When the V_As^{×} defect in In3AsS2 [Immm] (30-atom cell) is calculated with r²SCAN+SOC, the density of states within about 0.4 eV of the Fermi level is 0.239 states/eV per atom.

We ran PBEsol on Ba2Hf3O8 [C2/m] and found that its shear modulus (Hill average) is 43.01 GPa, its Young's modulus (Hill average) is 114.6 GPa, its Poisson's ratio (Hill average) is 0.332, its longitudinal speed of sound in a polycrystal is 4.782 km/s and its transverse speed of sound in a polycrystal is 2.396 km/s.

When ScCo4Sb2 [P42/mnm] is calculated with r2SCAN, the net moment is 0.88 μB per atom.

We ran rMS-RPBEl on SrNi4O8 [R-3m] and found that its density of states within about 0.4 eV of the Fermi level is 0.508 states/eV per atom, its spin polarisation near the Fermi level is 52.67 % and its largest spin moment on one atom is 1.330 μB.

We ran PET-OMat-S (machine-learned potential) on the V_Co^{×} defect (14-fold site) in FeCo3Al2 [P4/mmm] (24-atom cell, from the pure elements) and found that its defect formation energy is 1.48 eV.

We ran LDA on a (110) film of K2CuO2 (about 11 Å thick (on the ordered crystal's own axes), with Hg for the outermost Cu) and found that its net moment is 0.10 μB per atom.

When the Ga_i^{×} defect in ordered Ga0.5Al0.5As0.25Sb0.75 [Cm] (48-atom cell, from the pure elements) is calculated with r2SCAN (remark: doubtful), the defect formation energy is 1.93 eV.

When TiV5(100) surface [Cmmm] (8.6 Å film) is calculated with LDA (remark: doubtful: it includes the strain energy of another functional's geometry), the surface energy is 2.45 J/m².

We ran SevenNet-0 (machine-learned potential) on ordered Zr0.25Ti0.75N(100) surface [I4/mmm] (10.8 Å film) and found that its surface energy is 1.38 J/m².

When the P_Se^{×} defect (site 6 of 6) in YTlP2Se6 [P21] (40-atom cell) is calculated with r2SCAN, the mean outward shift of the defect site's first shell of neighbours is -0.153 Å and the largest shift of a host atom is 0.155 Å.

We ran HSE06 on Ra2TeF2 [I4/mmm] and found that its lattice constant a is 4.489 Å, its lattice constant c is 14.49 Å, its density is 7.026 g/cm³, its mean distance to the nearest neighbour is 2.945 Å and its shortest distance between two atoms is 2.735 Å.

When stannite Cu2CdSnTe4 is calculated with r2SCAN, the calculated widest gap near the Fermi level is 0.485 eV and the calculated gap between filled and empty levels is 0.161 eV.

When AuCuSn3(100) surface [P-1] (7.7 Å film) is calculated with r2SCAN, the work function is 4.20 eV.

When LaZrNi2Ge2 [P-3m1] is calculated with r2SCAN, the density of states within about 0.2 eV of the Fermi level is 0.516 states/eV per atom.

We ran rVV10 on Ni2CuS6 [C2/m] and found that its volume is 17.0 Å³ per atom.

We ran BEEF-vdW on an atomically thin sheet of ScIn2Se4 [R-3m] (1 layer) and found that its energy of formation is -0.84 eV per atom.

We ran vdW-DF on VPt3S4Se4 [Pm] and found that its largest spin moment on one atom is 1.150 μB.

When BaPdNiGa [R3m] is calculated with PBEsol, the volume is 21.6 Å³ per atom.

When the Si_Sn^{×} defect (next to 4 Ge) in SnGe4Si [Pm] (24-atom cell, from the pure elements) is calculated with r2SCAN, the defect formation energy is -0.06 eV.

When hexagonal vanadium disilicide(11-20) surface (9.8 Å film) is calculated with HSE06, the density of states within about 0.2 eV of the Fermi level is 0.362 states/eV per atom.

We ran vdW-DF-C09 on the Au_Hg defect in HgS (mercury sulfide) [P42/mnm] (1 in 16) and found that its substitution energy is 1.66 eV.

When the V_Ca^{×} defect (site 1 of 3) in ordered Sr0.25Ca0.75Mg [P4/mmm] (32-atom cell, from the pure elements) is calculated with OFR2 (remark: doubtful: it includes the strain energy of another functional's geometry), the defect formation energy is 1.67 eV.

We ran OFR2 on the V_N^{×} defect in Hf2AlN MAX phase (32-atom cell) and found that its density of states within about 0.4 eV of the Fermi level is 0.448 states/eV per atom.

We ran vdW-DF3-opt2 on ScZr2Co(110) surface [Pnma] (7.6 Å film) (remark: doubtful: it includes the strain energy of another functional's geometry) and found that its surface energy is 1.80 J/m².